HSEsol predicts that In₄GaP₄As (Imm2) has a theoretical smallest direct gap of 1.153 eV.

HISS gives Ca₂SnTe₃(11-20) (P-3m1) (t_film = 11.1 Å) a theoretical smallest direct gap of 1.370 eV.